## cubic ordered Sn$_{0.5}$Si$_{0.5}$O$_{2}$ in F$\bar{4}$3m, cubic
AM05 results
shear modulus (VRH average): 16.69 GPa
aggregate Young's modulus Y (VRH): 47.45 GPa
second-order elastic constant C$_{11}$: 111.8 GPa
second-order elastic constant C$_{12}$: 94.90 GPa
second-order elastic constant C$_{44}$: 26.30 GPa

## orthorhombic Ni$_{9}$Fe$_{2}$Mn in Cmmm, orthorhombic
MACE-MPA-0 (machine-learned potential) results
shear modulus (VRH average): 101.0 GPa
aggregate Young's modulus Y (VRH): 259.9 GPa

## CsCl-type PbLi
PET-MAD-S 1.6 (machine-learned potential) results
shear modulus (VRH average): 10.25 GPa
aggregate Young's modulus Y (VRH): 28.05 GPa
second-order elastic constant C$_{11}$: 47.30 GPa
second-order elastic constant C$_{12}$: 29.61 GPa
second-order elastic constant C$_{44}$: 11.31 GPa
Poisson's ratio (Hill): 0.368

## orthorhombic W$_{2}$Nb$_{2}$ZrHf in Pmma, orthorhombic
PET-OMAD-S (machine-learned potential) results
shear modulus (VRH average): 45.27 GPa
aggregate Young's modulus Y (VRH): 124.8 GPa

## trigonal Cd$_{3}$MgS$_{2}$Se$_{2}$ in P3m1, trigonal
PET-OMAD-S (machine-learned potential) results
shear modulus (VRH average): 13.75 GPa
aggregate Young's modulus Y (VRH): 37.97 GPa
second-order elastic constant C$_{11}$: 73.24 GPa
second-order elastic constant C$_{12}$: 46.90 GPa
second-order elastic constant C$_{13}$: 39.10 GPa
second-order elastic constant C$_{33}$: 82.08 GPa

## ilmenite TiMgO$_{3}$, at the lattice parameters of MgGeO$_{3}$
PET-MAD-S 1.6 (machine-learned potential) results
shear modulus (VRH average): 101.3 GPa
aggregate Young's modulus Y (VRH): 263.1 GPa
second-order elastic constant C$_{11}$: 377.7 GPa
second-order elastic constant C$_{12}$: 181.6 GPa
second-order elastic constant C$_{13}$: 130.3 GPa
second-order elastic constant C$_{33}$: 328.9 GPa

## hexagonal MoWS$_{2}$Te$_{2}$ in P$\bar{6}$m2, hexagonal
PBE+D3(BJ) results
remark: doubtful
shear modulus (VRH average): 44.87 GPa
aggregate Young's modulus Y (VRH): 106.6 GPa
second-order elastic constant C$_{11}$: 191.8 GPa
second-order elastic constant C$_{12}$: 40.77 GPa
second-order elastic constant C$_{13}$: 12.91 GPa
second-order elastic constant C$_{33}$: 67.92 GPa

## trigonal GaIn$_{5}$P$_{5}$Sb in P3m1, trigonal
DFT-r2SCAN results
shear modulus (VRH average): 30.94 GPa
aggregate Young's modulus Y (VRH): 79.78 GPa
second-order elastic constant C$_{11}$: 105.9 GPa
second-order elastic constant C$_{12}$: 45.86 GPa
second-order elastic constant C$_{13}$: 33.27 GPa
second-order elastic constant C$_{33}$: 132.4 GPa

## trigonal ordered Sn$_{0.8}$Si$_{0.2}$Se$_{2}$ in P$\bar{3}$m1, trigonal
MACE-MPA-0+D3(BJ) (machine-learned potential) results
shear modulus (VRH average): 16.40 GPa
aggregate Young's modulus Y (VRH): 41.37 GPa
second-order elastic constant C$_{11}$: 94.84 GPa
second-order elastic constant C$_{12}$: 32.82 GPa
second-order elastic constant C$_{13}$: 9.21 GPa
second-order elastic constant C$_{33}$: 26.48 GPa

## monoclinic ScGa$_{3}$In$_{4}$N$_{8}$ in Pm, monoclinic
GFN1-xTB (tight binding) results
shear modulus (VRH average): 30.18 GPa
aggregate Young's modulus Y (VRH): 81.17 GPa

## cubic NaNiF$_{3}$ in Pm$\bar{3}$m, cubic
DFT-PBEsol results
remark: doubtful
shear modulus (VRH average): 31.80 GPa
aggregate Young's modulus Y (VRH): 85.91 GPa
second-order elastic constant C$_{11}$: 166.6 GPa
second-order elastic constant C$_{12}$: 60.50 GPa
second-order elastic constant C$_{44}$: 22.30 GPa
Poisson's ratio (Hill): 0.351

## Pt2Ni2GeSi3 in Pm
PET-OMat-S (machine-learned potential) results
shear modulus (VRH average): 62.37 GPa
aggregate Young's modulus Y (VRH): 165.2 GPa

## monoclinic Ge$_{6}$SeTe$_{5}$ in Cm, monoclinic
PET-OMat-S (machine-learned potential) results
shear modulus (VRH average): 18.88 GPa
aggregate Young's modulus Y (VRH): 46.67 GPa
Poisson's ratio (Hill): 0.236
longitudinal acoustic velocity (polycrystalline average): 3.079 km/s
polycrystalline shear wave velocity: 1.810 km/s
elastic-constant Debye temperature T$_{D}$: 197.4 K

## YPdSb in F-43m, on the lattice of YNiSb
DFT-r2SCAN results
shear modulus (VRH average): 63.67 GPa
aggregate Young's modulus Y (VRH): 168.2 GPa
second-order elastic constant C$_{11}$: 240.4 GPa
second-order elastic constant C$_{12}$: 115.2 GPa
second-order elastic constant C$_{44}$: 64.37 GPa

## trigonal AlWZrC in P$\bar{3}$m1, trigonal, ordered P3m1 structure with 17% unlike-atom pairs
SevenNet-l3i5 (machine-learned potential) results
shear modulus (VRH average): 53.74 GPa
aggregate Young's modulus Y (VRH): 137.8 GPa
max. Γ phonon freq. (computed cell): 542.4 cm^-1
energy relative to the ordered P$\bar{6}$m2 structure: 41.02 meV/atom
Poisson's ratio (Hill): 0.282
longitudinal acoustic velocity (polycrystalline average): 4.579 km/s

## K3Cl2Br in I4/mmm
PET-OMAD-S (machine-learned potential) results
shear modulus (VRH average): 8.80 GPa
aggregate Young's modulus Y (VRH): 22.46 GPa
second-order elastic constant C$_{11}$: 28.13 GPa
second-order elastic constant C$_{12}$: 16.24 GPa
second-order elastic constant C$_{13}$: 5.87 GPa
second-order elastic constant C$_{33}$: 38.53 GPa

## monoclinic Ge$_{5}$Si$_{9}$ in Cm, monoclinic
Tersoff (force field) results
shear modulus (VRH average): 55.15 GPa
aggregate Young's modulus Y (VRH): 137.2 GPa
Poisson's ratio (Hill): 0.244
H$_{V}$ (empirical estimate): 8.327 GPa
longitudinal acoustic velocity (polycrystalline average): 6.830 km/s
polycrystalline shear wave velocity: 3.973 km/s

## orthorhombic ordered Cd$_{0.5}$Hg$_{0.5}$Te in Pmn2$_{1}$, orthorhombic
PET-MAD-S 1.6 (machine-learned potential) results
shear modulus (VRH average): 13.46 GPa
aggregate Young's modulus Y (VRH): 36.19 GPa
Poisson's ratio (Hill): 0.344
longitudinal acoustic velocity (polycrystalline average): 2.918 km/s
polycrystalline shear wave velocity: 1.421 km/s
elastic-constant Debye temperature T$_{D}$: 144.8 K

## TiNbSi2 in R-3m
PET-MAD-S 1.6 (machine-learned potential) results
shear modulus (VRH average): 53.26 GPa
aggregate Young's modulus Y (VRH): 141.0 GPa
second-order elastic constant C$_{11}$: 207.0 GPa
second-order elastic constant C$_{12}$: 73.41 GPa
second-order elastic constant C$_{13}$: 118.2 GPa
second-order elastic constant C$_{33}$: 163.3 GPa

## trigonal AlIn$_{2}$P$_{2}$As in P3m1, trigonal
PET-MAD-S 1.6 (machine-learned potential) results
shear modulus (VRH average): 32.77 GPa
aggregate Young's modulus Y (VRH): 84.32 GPa
second-order elastic constant C$_{11}$: 114.4 GPa
second-order elastic constant C$_{12}$: 44.99 GPa
second-order elastic constant C$_{13}$: 35.89 GPa
second-order elastic constant C$_{33}$: 130.8 GPa

## AgSbHf2O6 in R3
CHGNet 0.3.0 (machine-learned potential) results
shear modulus (VRH average): 29.32 GPa
aggregate Young's modulus Y (VRH): 79.22 GPa
second-order elastic constant C$_{11}$: 145.1 GPa
second-order elastic constant C$_{12}$: 77.83 GPa
second-order elastic constant C$_{13}$: 62.25 GPa
second-order elastic constant C$_{33}$: 114.2 GPa

## cubic Ir$_{3}$Nb in Pm$\bar{3}$m, cubic
MACE-MPA-0 (machine-learned potential) results
shear modulus (VRH average): 202.3 GPa
aggregate Young's modulus Y (VRH): 514.5 GPa
second-order elastic constant C$_{11}$: 607.4 GPa
second-order elastic constant C$_{12}$: 259.0 GPa
second-order elastic constant C$_{44}$: 223.5 GPa
Poisson's ratio (Hill): 0.271

## monoclinic Sn$_{2}$Cs$_{2}$Cl$_{3}$Br$_{3}$ in Cm, monoclinic
DFT (LDA) results
shear modulus (VRH average): 10.66 GPa
aggregate Young's modulus Y (VRH): 28.34 GPa
Poisson's ratio (Hill): 0.330
longitudinal acoustic velocity (polycrystalline average): 3.185 km/s
polycrystalline shear wave velocity: 1.605 km/s
elastic-constant Debye temperature T$_{D}$: 165.2 K

## rhombohedral WNb$_{2}$TaC$_{4}$ in R3m, rhombohedral
PET-OMAD-S (machine-learned potential) results
shear modulus (VRH average): 143.0 GPa
aggregate Young's modulus Y (VRH): 370.1 GPa
second-order elastic constant C$_{11}$: 480.6 GPa
second-order elastic constant C$_{12}$: 194.6 GPa
second-order elastic constant C$_{13}$: 226.3 GPa
second-order elastic constant C$_{33}$: 443.8 GPa

## rhombohedral NbSi$_{6}$C$_{7}$ in R3m, rhombohedral
SevenNet-0 (machine-learned potential) results
shear modulus (VRH average): 102.8 GPa
aggregate Young's modulus Y (VRH): 264.1 GPa
second-order elastic constant C$_{11}$: 354.6 GPa
second-order elastic constant C$_{12}$: 137.2 GPa
second-order elastic constant C$_{13}$: 112.5 GPa
second-order elastic constant C$_{33}$: 409.4 GPa

## InGaAlP3 in P3m1
PET-OMat-S (machine-learned potential) results
shear modulus (VRH average): 40.03 GPa
aggregate Young's modulus Y (VRH): 101.1 GPa
second-order elastic constant C$_{11}$: 129.5 GPa
second-order elastic constant C$_{12}$: 43.65 GPa
second-order elastic constant C$_{13}$: 36.65 GPa
second-order elastic constant C$_{33}$: 145.4 GPa

## rhombohedral IrRuSi$_{4}$ in R$\bar{3}$m, rhombohedral
PET-OMat-S (machine-learned potential) results
shear modulus (VRH average): 46.93 GPa
aggregate Young's modulus Y (VRH): 129.2 GPa
second-order elastic constant C$_{11}$: 241.8 GPa
second-order elastic constant C$_{12}$: 138.7 GPa
second-order elastic constant C$_{13}$: 136.6 GPa
second-order elastic constant C$_{33}$: 255.3 GPa

## cubic CoFe in Pm$\bar{3}$m, cubic, at the lattice parameters of TiCo
DFT-PBE results
shear modulus (VRH average): 60.93 GPa
aggregate Young's modulus Y (VRH): 149.4 GPa
second-order elastic constant C$_{11}$: 145.9 GPa
second-order elastic constant C$_{12}$: 63.35 GPa
second-order elastic constant C$_{44}$: 79.09 GPa
maximum spin magnetic moment on a single atom: 2.948 μB
experiment: unstrained CoFe (Pm-3m): ordered moment 2.8 μB (for Fe, ordered alloy, approximate, neutron diffraction and magnetization)

## monoclinic PdPt$_{3}$Ge$_{4}$ in Pm, monoclinic
PET-OMAD-S (machine-learned potential) results
shear modulus (VRH average): 52.55 GPa
aggregate Young's modulus Y (VRH): 141.4 GPa
Poisson's ratio (Hill): 0.345
longitudinal acoustic velocity (polycrystalline average): 4.188 km/s
polycrystalline shear wave velocity: 2.035 km/s
elastic-constant Debye temperature T$_{D}$: 269.8 K

## hexagonal InTe in P6$_{3}$/mmc, hexagonal, at the lattice parameters of InSe
PBE+D3(BJ) results
remark: doubtful
shear modulus (VRH average): 19.87 GPa
aggregate Young's modulus Y (VRH): 53.69 GPa
second-order elastic constant C$_{11}$: 81.50 GPa
second-order elastic constant C$_{12}$: 43.62 GPa
second-order elastic constant C$_{13}$: 43.47 GPa
second-order elastic constant C$_{33}$: 125.8 GPa

## trigonal Al$_{3}$Ga$_{5}$Se$_{6}$S$_{2}$ in P3m1, trigonal
SevenNet-0+D3(BJ) (machine-learned potential) results
shear modulus (VRH average): 14.12 GPa
aggregate Young's modulus Y (VRH): 36.27 GPa
second-order elastic constant C$_{11}$: 71.77 GPa
second-order elastic constant C$_{12}$: 26.07 GPa
second-order elastic constant C$_{13}$: 7.21 GPa
second-order elastic constant C$_{33}$: 42.89 GPa

## MgAgCu in Imma
PET-MAD-S 1.6 (machine-learned potential) results
shear modulus (VRH average): 38.69 GPa
aggregate Young's modulus Y (VRH): 100.5 GPa
Poisson's ratio (Hill): 0.299
longitudinal acoustic velocity (polycrystalline average): 4.544 km/s
polycrystalline shear wave velocity: 2.431 km/s
elastic-constant Debye temperature T$_{D}$: 317.2 K